the reaction Al(hfac)Cl2* → AlCl2* + hfac* on Al-terminated θ-CuAl2(001) (hfac: hexafluoroacetylacetonate) was studied in rev-vdW-DF2 (remark: DFT didn't follow the whole path), where its Al-O distance in the transition state (breaking bond) equals 3.38 Å, its magnitude of the transition state's imaginary frequency (rigid slab) equals 36 cm-1, its net Bader charge on the adsorbate in the transition state equals -3.19 e and its zero-point correction to the forward barrier equals -0.04 eV.
Within rev-vdW-DF2, the reaction Al(hfac)* → Al* + hfac* on Rh(211) (hfac: hexafluoroacetylacetonate) (remark: a much lower path may exist) is found to have a Al-O distance in the transition state (breaking bond) of 2.40 Å, a magnitude of the transition state's imaginary frequency (rigid slab) of 118 cm-1, a net Bader charge on the adsorbate in the transition state of 0.48 e and a zero-point correction to the forward barrier of -0.04 eV.